Computed values

crystal & case & functional & remark & lowest single-hop barrier for proton transfer to another O, charge +1 [eV] \\
\hline
interstitial hydrogen in amorphous InGaZnO$_4$ quenched at 270 K/ps & mean over sites & HISS & a learned potential made the glass; not checked against measurements & 0.73 \\